Computed values

Au5Ag2Cu [C2/m, monoclinic], neutral Ag-on-Au antisite defect (next to 8 Au and 4 Cu), 32-atom supercell | r2SCAN | average outward displacement of the defect's nearest neighbors -0.003 Å | maximum atomic displacement in the host lattice 0.018 Å
Ti2GaGe3 [Amm2, orthorhombic], neutral vacancy on the Ga sublattice, 54-atom supercell | r2SCAN | average outward displacement of the defect's nearest neighbors -0.062 Å | maximum atomic displacement in the host lattice 0.154 Å
ZrTi4NbN6 [P3m1, trigonal], neutral vacancy on the Nb sublattice, 48-atom supercell | r2SCAN | average outward displacement of the defect's nearest neighbors 0.021 Å | maximum atomic displacement in the host lattice 0.095 Å
Ba2Au3Cu [Fmmm], neutral Au vacancy (site 2 of 2), 36-atom cell | r2SCAN | average outward displacement of the defect's nearest neighbors 0.010 Å | maximum atomic displacement in the host lattice 0.082 Å
V2Pd9Bi [P4/mmm, tetragonal], neutral Bi-on-vanadium antisite defect, 24-atom supercell | PBEsol | average outward displacement of the defect's nearest neighbors 0.073 Å | maximum atomic displacement in the host lattice 0.123 Å
Y3In3Ga2N8 [Pm, monoclinic], neutral In-on-Y antisite defect (site 3 of 3), 32-atom supercell | r2SCAN | average outward displacement of the defect's nearest neighbors -0.066 Å | maximum atomic displacement in the host lattice 0.082 Å
HfZrMoRh [P4mm, tetragonal], neutral vacancy on the Hf sublattice, 32-atom supercell | r2SCAN | average outward displacement of the defect's nearest neighbors -0.060 Å | maximum atomic displacement in the host lattice 0.201 Å
Mg3Y3PtCuZn [P3, trigonal], neutral Y-on-Mg antisite defect, 27-atom supercell | r2SCAN | average outward displacement of the defect's nearest neighbors 0.072 Å | maximum atomic displacement in the host lattice 0.155 Å
Fe4CoNi11 [C2/m, monoclinic], neutral Ni-on-Fe antisite defect (next to 1 Co and 11 Ni), 48-atom supercell | PBEsol | average outward displacement of the defect's nearest neighbors 0.001 Å | maximum atomic displacement in the host lattice 0.012 Å
ZrPtPdIn [F-43m], neutral Pt-on-In antisite, 32-atom cell | r2SCAN | average outward displacement of the defect's nearest neighbors 0.049 Å | maximum atomic displacement in the host lattice 0.263 Å
TaIr2Cu [I4/mmm, tetragonal], neutral Ta-on-Cu antisite defect, 32-atom supercell | r2SCAN | average outward displacement of the defect's nearest neighbors 0.032 Å | maximum atomic displacement in the host lattice 0.162 Å
trigonal K2SiH6, neutral vacancy on the Si sublattice, 54-atom supercell | r2SCAN (remark: doubtful: the result may have an error that comes from the set-up or the analysis) | average outward displacement of the defect's nearest neighbors -0.568 Å
Na2TlAs [P2_1/m, monoclinic], neutral Na-on-Tl antisite defect, 32-atom supercell | r2SCAN | average outward displacement of the defect's nearest neighbors 0.040 Å | maximum atomic displacement in the host lattice 0.221 Å
MgRh6Si4 [P-6m2, hexagonal], neutral Si-on-Rh antisite defect (5-fold site), 33-atom supercell | r2SCAN | average outward displacement of the defect's nearest neighbors 0.161 Å | maximum atomic displacement in the host lattice 0.251 Å
TaW3S2Se6 [Pmm2, orthorhombic], neutral W-on-S antisite defect, 24-atom supercell | r²SCAN+rVV10 | average outward displacement of the defect's nearest neighbors 0.017 Å | maximum atomic displacement in the host lattice 0.191 Å
LaYBi [P4/nmm], neutral Y vacancy, 24-atom cell | r2SCAN | average outward displacement of the defect's nearest neighbors -0.149 Å | maximum atomic displacement in the host lattice 0.412 Å
B4PAs2Sb [R3m, rhombohedral], neutral B-on-Sb antisite defect, 32-atom supercell | r2SCAN | average outward displacement of the defect's nearest neighbors -0.349 Å | maximum atomic displacement in the host lattice 0.351 Å
Mg2FeO4 [I4_1/amd, tetragonal], neutral vacancy on the Fe sublattice, 28-atom supercell | r2SCAN | average outward displacement of the defect's nearest neighbors 0.357 Å | maximum atomic displacement in the host lattice 0.357 Å
Sr3Mg2 [P4/mmm], neutral Sr vacancy (site 1 of 4), 40-atom cell | r2SCAN | average outward displacement of the defect's nearest neighbors -0.351 Å | maximum atomic displacement in the host lattice 0.674 Å
Sc2Cu2Bi [P4/mbm, tetragonal], neutral Sc-on-Bi antisite defect, 30-atom supercell | r2SCAN | average outward displacement of the defect's nearest neighbors -0.118 Å | maximum atomic displacement in the host lattice 0.191 Å
La2RhPdGe4 [Pm], neutral La vacancy (next to 10 Ge, 4 Pd and 1 Rh), 32-atom cell | r2SCAN | average outward displacement of the defect's nearest neighbors -0.008 Å | maximum atomic displacement in the host lattice 0.077 Å
BaCdP2O7 [P-1, triclinic], neutral vacancy on the P sublattice (site 1 of 2), 44-atom supercell | HSE06 | average outward displacement of the defect's nearest neighbors -0.381 Å | maximum atomic displacement in the host lattice 1.719 Å
Ta5C2N3 [Cm, monoclinic], neutral vacancy on the C sublattice (site 1 of 2), 30-atom supercell | r2SCAN | average outward displacement of the defect's nearest neighbors 0.032 Å | maximum atomic displacement in the host lattice 0.044 Å
Gd2Si2O7 [P2_1/c, monoclinic], neutral vacancy on the O sublattice (site 4 of 4), 44-atom supercell | PBEsol | average outward displacement of the defect's nearest neighbors -0.211 Å | maximum atomic displacement in the host lattice 0.211 Å
PbSnSeTe [Pmm2, orthorhombic], neutral vacancy on the Sn sublattice (next to 4 Se and 2 Te), 32-atom supercell | r2SCAN | average outward displacement of the defect's nearest neighbors 0.131 Å | maximum atomic displacement in the host lattice 0.314 Å
InGa6P3As4 [P1, triclinic], neutral vacancy on the Ga sublattice (site 6 of 6), 28-atom supercell | r2SCAN | average outward displacement of the defect's nearest neighbors -0.145 Å | maximum atomic displacement in the host lattice 0.286 Å
AgGa6Sn [P4/mmm, tetragonal], neutral Ga-on-Ag antisite defect, 32-atom supercell | r2SCAN | average outward displacement of the defect's nearest neighbors 0.013 Å | maximum atomic displacement in the host lattice 0.067 Å
TiIrGe [P-62c, hexagonal], neutral Ge-on-Ir antisite defect (10-fold site), 36-atom supercell | r2SCAN | average outward displacement of the defect's nearest neighbors 0.071 Å | maximum atomic displacement in the host lattice 0.155 Å
Nb2VPd9 [P4/mmm, tetragonal], neutral vacancy on the Pd sublattice (site 1 of 4), 24-atom supercell | r2SCAN | average outward displacement of the defect's nearest neighbors -0.016 Å | maximum atomic displacement in the host lattice 0.030 Å
HgZn4S3Te2 [Cm], neutral Zn vacancy (next to 4 S), 30-atom cell | PBEsol | average outward displacement of the defect's nearest neighbors 0.015 Å | maximum atomic displacement in the host lattice 0.170 Å
Ti3V2C5 [C2/m, monoclinic], neutral vacancy on the C sublattice (site 2 of 3), 30-atom supercell | r2SCAN | average outward displacement of the defect's nearest neighbors 0.107 Å | maximum atomic displacement in the host lattice 0.148 Å
Mg3CdZn2O6 [C222, orthorhombic], neutral vacancy on the Mg sublattice (site 1 of 2), 48-atom supercell | r2SCAN | average outward displacement of the defect's nearest neighbors 0.286 Å | maximum atomic displacement in the host lattice 0.312 Å